Formula; Case; Method; Remark; Result
amorphous InGaZnO4 of low density (4.75 g/cm³); "Ga atom (bonded to 4 O; 3.00 Å from the defect) at an O vacancy holding one H (charge -1; as H on metal; the missing O was bonded to 1 In, 1 Ga and 1 Zn; nearest metals In at 2.0 Å, Zn at 2.0 Å, Ga at 2.0 Å, Ga at 3.0 Å and Zn at 3.7 Å)"; HSE06 on r2SCAN geometries; "such values missed their lab check; a learned potential made the glass; it may ionize in a larger cell; metals trap two of the electrons, and in HSE06 such forms are almost never as stable as charge +1"; ⁷¹Ga C_Q -14.5 MHz
amorphous multicomponent oxide with In, Ga and Zn cations in a mole ratio of 1:3:6; "Ga atom (neighbours O at 1.82, 1.87, 1.92 and 2.06 Å; H at 1.71 Å; nearest metal Zn at 2.92 Å; 1.71 Å from the defect) at interstitial H (charge -1; as H on metal; nearest metals Ga at 1.7 Å, Zn at 1.8 Å, Ga at 2.2 Å, Ga at 2.6 Å and In at 3.5 Å)"; HSE06 on r2SCAN geometries; "such values missed their lab check; a learned potential made the glass; usually not the lowest form at this charge"; "⁷¹Ga C_Q 13.9 MHz; quadrupolar asymmetry parameter η_Q 0.87"
amorphous multicomponent oxide with In, Ga and Zn cations in a mole ratio of 1:3:2; "Ga atom (bonded to 4 O; 4.00 Å from the defect) at interstitial H (charge -1; as a hydroxyl; nearest metals Ga at 2.4 Å, Zn at 2.6 Å, In at 2.9 Å, Zn at 3.0 Å and Zn at 3.0 Å)"; LAK on r2SCAN geometries; "such values missed their lab check; a learned potential made the glass; metals trap two of the electrons, and in HSE06 such forms are almost never as stable as charge +1; includes a lasting rearrangement of the glass"; ⁷¹Ga C_Q -10.9 MHz
Ga₂O₃ in the amorphous state; "Ga atom (bonded to 4 O; 3.21 Å from the defect) at an O vacancy holding one H (charge +1; as H on metal; the missing O was bonded to 3 Ga; nearest metals Ga at 1.8 Å, Ga at 2.0 Å, Ga at 2.3 Å, Ga at 3.1 Å and Ga at 3.2 Å)"; LAK on r2SCAN geometries; "such values missed their lab check; a learned potential made the glass"; ⁷¹Ga C_Q 18.2 MHz
amorphous Ga-Zn-O with Ga:Zn = 5:1; Ga atom (bonded to 4 O at 1.81 to 1.88 Å), quenched, defect-free, sample ID 1; r2SCAN meta-GGA; "such values missed their lab check; a learned potential made the glass"; "⁷¹Ga C_Q -10.4 MHz; quadrupolar asymmetry parameter η_Q 0.64"
amorphous In-Ga-Zn oxide (In:Ga:Zn = 3:1:2); "Ga atom (bonded to 4 O; 3.45 Å from the defect) at an O vacancy (charge +2; the missing O was bonded to 2 In and 1 Ga; nearest metals In at 2.3 Å, In at 2.4 Å, Ga at 2.6 Å, Zn at 3.4 Å and Ga at 3.5 Å)"; LAK on r2SCAN geometries; "such values missed their lab check; a learned potential made the glass"; ⁷¹Ga C_Q -18.3 MHz
amorphous In-Ga-O with In:Ga = 1:2; "Ga atom (bonded to 4 O; 2.94 Å from the defect) at interstitial H (charge -1; as a hydroxyl; nearest metals Ga at 2.4 Å, In at 2.5 Å, In at 2.8 Å, Ga at 2.9 Å and Ga at 3.0 Å)"; LAK on r2SCAN geometries; "such values missed their lab check; a learned potential made the glass; it may ionize in a larger cell; metals trap two of the electrons, and in HSE06 such forms are almost never as stable as charge +1"; ⁷¹Ga C_Q 10.5 MHz
amorphous multicomponent oxide with In, Ga and Zn cations in a mole ratio of 5:1:3; Ga atom (bonded to 4 O at 1.84 to 1.88 Å), quenched, defect-free, sample ID 4; LAK on r2SCAN geometries; "such values missed their lab check; a learned potential made the glass"; ⁷¹Ga C_Q 18.5 MHz